{"formula": "RuCu4Al5", "sg": "P4/m", "xc": "PBEsol", "intrinsic resistivity at 300 K [uOhm cm]": 12.8}
{"formula": "Zr3PtNi2Zn3", "sg": "P-62m", "xc": "PBEsol", "intrinsic resistivity at 300 K [uOhm cm]": 52.8}
{"formula": "Mo2GeSi3", "sg": "Cm", "xc": "r²SCAN", "intrinsic resistivity at 300 K [uOhm cm]": 17.7}
{"formula": "NbTiMo2Si4", "sg": "Pm", "xc": "r²SCAN", "intrinsic resistivity at 300 K [uOhm cm]": 72.2}
{"formula": "SrAuPtSi2", "sg": "I-4m2", "case": "at the lattice parameters of SrAuCuSi2", "xc": "PBEsol", "intrinsic resistivity at 300 K [uOhm cm]": 27.9}
{"formula": "WCu4Al", "sg": "Cmmm", "xc": "r²SCAN", "intrinsic resistivity at 300 K [uOhm cm]": 27.2}
{"formula": "NbAuAl", "sg": "I4mm", "xc": "PBEsol", "intrinsic resistivity at 300 K [uOhm cm]": 43.7}
{"formula": "YHfCu4Al2", "sg": "P-6m2", "xc": "r²SCAN", "intrinsic resistivity at 300 K [uOhm cm]": 19.7}